Computed values

MoOCl on Si-terminated Mo3Si(110) with 8.9 O atoms per nm² preadsorbed, periodic surface cell of 1.35 square nanometres by rev-vdW-DF2 (remark: the surface itself rearranges; the layer rearranges into a higher form than its reference, and a lower one may exist; the layer has a lower arrangement that the search missed) => d(Mo_ads–Si_surf), shortest 2.40 Å, shortest bond between an Mo atom of the adsorbate and an Mo atom of the surface 2.89 Å, d(O_ads–Si_surf), shortest 1.66 Å, molybdenum–chlorine bond length in the adsorbate 2.26 Å, molybdenum–oxygen bond length in the adsorbate 1.92 Å